DFT results

Ga1 Se2 (space group P-1) was studied in r²SCAN+rVV10, where its C24 equals -6.6 GPa, its C25 equals 0.8 GPa, its C26 equals 0.1 GPa, its C34 equals -5.2 GPa, its C35 equals 6.8 GPa and its C36 equals -3.3 GPa.